DFT results

[DFT-PBEsol] S4 Se2 Ta2 V1 (R3m): current polarization (j_maj − j_min)/(j_maj + j_min) = 13 %